First-principles data

Compound & Symmetry & Functional & Ni–O nearest-neighbor distance [angstrom] & Mg–O nearest-neighbor distance [angstrom] & La–O nearest-neighbor distance [angstrom] \\
\hline
La$_{2}$MgNiO$_{6}$ & R-3, rhombohedral & DFT (r2SCAN) & 1.87 & 2.02 & 2.46 \\